Simulation summary

Within GGA-PBEsol, HfO₂ (space group Pca2₁) (polar orthorhombic structure, axes b < c < a, in shear on (001) along [010], other stresses relaxed) (remark: the same calculation in r2SCAN missed its lab check; the crystal gives way abruptly) is found to have a τ_ideal (true shear stress, first peak) of 8.97 GPa.